| crystal | system | method | remark | result |
|---|---|---|---|---|
| adsorbate-free Al(111) | C atom (in CH3; bonded to 3 H, and to Al of the surface) of the adsorbed product of the step SiMe3* → SiMe2* + Me* (earlier: SiMe3(NMe2) dissociates at its bond to NMe2), at a coverage of 0.91/nm² | r2SCAN ΔSCF on r2SCAN+rVV10 geometries | not checked against measurements; the product may have lower forms | initial-state term of the carbon 1s core-level shift (CLS) after adding the adsorbate-free surface's work function, taking carbon bonded to 3 H and Si in an isolated (CH₃)₃SiN(CH₃)₂ molecule as zero 0.03 eV |
| amorphous SiO2 with a surface OH density of 4.1 nm⁻² | band of the O-H stretch of hydrogen-bonded OH bonded to Si (the higher in wavenumber of 2 such; one mode per cell) at the reacting site before the step O-H* + SiMe3(NEt2) → O-SiMe2(NEt2)* + CH4, A_cell = 1.5 nm² | DFT-PBEsol | not checked against measurements; one small patch, and a learned potential made the glass | IR band intensity per simulation cell (electric field along the surface normal) 12 km/mol |